Computed values

| formula | case | theory | remark | result |
|---|---|---|---|---|
| gaseous SiMe2(SMe) | name: (methanethiolato)dimethylsilicon | B2GP-PLYP-D3(BJ)//ωB97X-D3(BJ) | not checked against measurements | IE_v 7.06 eV; IE_ad 5.99 eV; vertical electron affinity (VEA) 0.55 eV; adiabatic electron affinity EA_ad 1.22 eV; vertical detachment energy (VDE) of the anion 1.92 eV |
| gaseous VO(NH2)2 | name: diamidooxovanadium | B2GP-PLYP-D3(BJ)//ωB97X-D3(BJ) | not checked against measurements | IE_v 7.39 eV; IE_ad 7.27 eV; vertical electron affinity (VEA) 0.06 eV; adiabatic electron affinity EA_ad 0.55 eV; vertical detachment energy (VDE) of the anion 1.29 eV |
| gaseous Hf(NCO)2 | name: bis(isocyanato)hafnium | CCSD(T)//ωB97X-D3(BJ) | not checked against measurements | IE_v 7.76 eV; IE_ad 7.27 eV; vertical electron affinity (VEA) 1.07 eV; adiabatic electron affinity EA_ad 1.29 eV; vertical detachment energy (VDE) of the anion 1.65 eV |
| gaseous Ru(OH)3 | name: trihydroxoruthenium | CCSD(T)//ωB97X-D3(BJ) | not checked against measurements | IE_v 8.72 eV; IE_ad 8.50 eV; vertical electron affinity (VEA) 1.35 eV |
| gaseous TiI3 | name: titanium triiodide | PBE0-D3(BJ)//ωB97X-D3(BJ) | - | IE_v 8.37 eV |
| gaseous ZrF2(NH2) | name: amidodifluorozirconium | r2SCAN-D4//ωB97X-D3(BJ) | not checked against measurements | IE_v 7.22 eV; IE_ad 7.05 eV; vertical electron affinity (VEA) 0.40 eV; adiabatic electron affinity EA_ad 0.45 eV; vertical detachment energy (VDE) of the anion 0.46 eV |
| gaseous CH2Br2 | name: dibromomethane | CCSD(T)//ωB97X-D3(BJ) | - | IE_v 10.46 eV |
| gaseous NiPr | name: isopropylnitrene | B2GP-PLYP-D3(BJ)//ωB97X-D3(BJ) | not checked against measurements | IE_v 10.30 eV; adiabatic ionization energy (rearranged cation) 6.39 eV; vertical electron affinity (VEA) 0.07 eV; vertical detachment energy (VDE) of the anion 0.29 eV |
| gaseous OSiMe3 | name: trimethylsiloxyl radical | PBE0-D3(BJ)//ωB97X-D3(BJ) | not checked against measurements | IE_v 9.84 eV; adiabatic ionization energy (rearranged cation) 6.04 eV; vertical electron affinity (VEA) 2.16 eV; vertical detachment energy (VDE) of the anion 3.15 eV |
| gaseous RhCp(CO)(NCMe) | name: (acetonitrile)(carbonyl)(cyclopentadienyl)rhodium | PBE0-D3(BJ)//ωB97X-D3(BJ) | not checked against measurements | IE_v 6.27 eV; IE_ad 6.08 eV; EA_ad (rearranged anion structure) 0.67 eV; vertical electron detachment energy of the rearranged anion 2.04 eV |
| gaseous ZrCl3(OPh) | name: trichloro(phenoxo)zirconium | ωB97M-V//ωB97X-D3(BJ) | not checked against measurements | IE_v 8.93 eV; IE_ad 8.46 eV; vertical electron affinity (VEA) 0.60 eV; adiabatic electron affinity EA_ad 1.37 eV; vertical detachment energy (VDE) of the anion 2.24 eV |
| gaseous SbCl2(SMe) | name: dichloro(methanethiolato)antimony | ωB97M-V//ωB97X-D3(BJ) | not checked against measurements | IE_v 9.46 eV; IE_ad 9.00 eV; vertical electron affinity (VEA) 0.32 eV; adiabatic electron affinity EA_ad 1.70 eV; vertical detachment energy (VDE) of the anion 3.12 eV |
| gaseous AlMe(tBu) | name: (tert-butyl)(methyl)aluminium | r2SCAN-D4//ωB97X-D3(BJ) | not checked against measurements | IE_v 6.78 eV; vertical electron affinity (VEA) 0.58 eV; adiabatic electron affinity EA_ad 0.88 eV; vertical detachment energy (VDE) of the anion 1.10 eV |
| gaseous AlMe(vinyl) | name: methyl(vinyl)aluminium | B2GP-PLYP-D3(BJ)//ωB97X-D3(BJ) | not checked against measurements | IE_v 7.03 eV; IE_ad 6.16 eV; vertical electron affinity (VEA) 0.54 eV; adiabatic electron affinity EA_ad 0.93 eV; vertical detachment energy (VDE) of the anion 1.19 eV |
| gaseous TiF4(NMe3) | name: tetrafluoro(trimethylamine)titanium | PBE0-D3(BJ)//ωB97X-D3(BJ) | not checked against measurements | IE_v 10.43 eV; adiabatic ionization energy (cation is a weakly bound complex of fragments) 8.31 eV; vertical electron affinity (VEA) 0.31 eV; adiabatic electron affinity EA_ad 1.07 eV; vertical detachment energy (VDE) of the anion 1.88 eV |
| gaseous LuF2 | name: lutetium difluoride | B2GP-PLYP-D3(BJ)//ωB97X-D3(BJ) | not checked against measurements | IE_v 7.08 eV; IE_ad 7.02 eV; vertical electron affinity (VEA) 1.30 eV; adiabatic electron affinity EA_ad 1.36 eV; vertical detachment energy (VDE) of the anion 1.40 eV |
| gaseous Fe(C4H6)(CO) | name: (butadiene)(carbonyl)iron | ωB97M-V//ωB97X-D3(BJ) | not checked against measurements; spin-contaminated | IE_v 7.00 eV; IE_ad 6.39 eV; vertical electron affinity (VEA) 0.29 eV; vertical detachment energy (VDE) of the anion 1.52 eV |
| gaseous AlF | name: aluminium monofluoride | PBE0-D3(BJ)//ωB97X-D3(BJ) | - | IE_v 9.65 eV; IE_ad 9.59 eV |
| gaseous CFI3 | name: fluorotriiodomethane | ωB97M-V//ωB97X-D3(BJ) | - | IE_v 9.32 eV |
| gaseous GaMe2(O2CH) | name: (formato)dimethylgallium | PBE0-D3(BJ)//ωB97X-D3(BJ) | not checked against measurements | IE_v 9.96 eV; IE_ad 9.10 eV; EA_ad (rearranged anion structure) 0.08 eV; vertical electron detachment energy of the rearranged anion 1.81 eV |
| gaseous SiFClBr | name: bromochlorofluorosilyl radical | CCSD(T)//ωB97X-D3(BJ) | not checked against measurements | IE_v 9.29 eV; vertical electron affinity (VEA) 1.92 eV; adiabatic electron affinity EA_ad 2.89 eV; vertical detachment energy (VDE) of the anion 3.73 eV |
| gaseous SiMe2(OMe) | name: methoxodimethylsilicon | CCSD(T)//ωB97X-D3(BJ) | not checked against measurements | IE_v 7.22 eV; IE_ad 5.99 eV; vertical electron affinity (VEA) 0.39 eV; adiabatic electron affinity EA_ad 1.00 eV; vertical detachment energy (VDE) of the anion 1.59 eV |
| gaseous Si(SiH3)2 | name: bis(silyl)silicon | r2SCAN-D4//ωB97X-D3(BJ) | this method's mean absolute error is over its lab check's limit | IE_v 8.42 eV |
| gaseous 2-C4F6 | name: hexafluoro-2-butyne | r2SCAN-D4//ωB97X-D3(BJ) | this method's mean absolute error is over its lab check's limit | IE_v 12.14 eV; adiabatic electron affinity EA_ad 1.13 eV |
| gaseous IrCp2 | name: bis(cyclopentadienyl)iridium | PBE0-D3(BJ)//ωB97X-D3(BJ) | not checked against measurements | IE_v 4.52 eV; IE_ad 4.01 eV; adiabatic electron affinity EA_ad 0.43 eV; vertical detachment energy (VDE) of the anion 1.23 eV |
| gaseous SnMeCl2 | name: dichloro(methyl)tin | ωB97M-V//ωB97X-D3(BJ) | not checked against measurements | IE_v 8.77 eV; IE_ad 7.78 eV; vertical electron affinity (VEA) 2.42 eV; adiabatic electron affinity EA_ad 3.13 eV; vertical detachment energy (VDE) of the anion 3.56 eV |
| gaseous RhMe3 | name: trimethylrhodium | CCSD(T)//ωB97X-D3(BJ) | not checked against measurements | IE_v 8.05 eV; IE_ad 7.89 eV; adiabatic electron affinity EA_ad 0.42 eV; vertical detachment energy (VDE) of the anion 1.77 eV |
| gaseous TaCl4(NHMe) | name: tetrachloro(methylamido)tantalum | ωB97M-V//ωB97X-D3(BJ) | not checked against measurements | IE_v 10.08 eV; IE_ad 8.89 eV; vertical electron affinity (VEA) 2.00 eV; adiabatic electron affinity EA_ad 2.27 eV; vertical detachment energy (VDE) of the anion 2.58 eV |
| gaseous PbI4 | name: lead tetraiodide | PBE0-D3(BJ)//ωB97X-D3(BJ) | not checked against measurements | IE_v 9.22 eV; IE_ad 8.90 eV; adiabatic electron affinity EA_ad 3.68 eV |
| gaseous Ru(dmbd) | name: (2,3-dimethylbutadiene)ruthenium | r2SCAN-D4//ωB97X-D3(BJ) | not checked against measurements | IE_v 6.10 eV; IE_ad 6.00 eV; vertical electron affinity (VEA) 0.43 eV; adiabatic electron affinity EA_ad 0.46 eV; vertical detachment energy (VDE) of the anion 0.44 eV |
| gaseous BiO | name: bismuth monoxide | ωB97M-V//ωB97X-D3(BJ) | not checked against measurements | IE_v 8.26 eV; IE_ad 8.24 eV; vertical electron affinity (VEA) 1.17 eV; adiabatic electron affinity EA_ad 1.28 eV; vertical detachment energy (VDE) of the anion 1.32 eV |
| gaseous WH2Cl4 | name: tetrachlorodihydridotungsten | B2GP-PLYP-D3(BJ)//ωB97X-D3(BJ) | not checked against measurements | IE_v 10.12 eV; adiabatic ionization energy (rearranged cation) 7.57 eV; vertical electron affinity (VEA) 2.88 eV; adiabatic electron affinity EA_ad 3.24 eV; vertical detachment energy (VDE) of the anion 3.53 eV |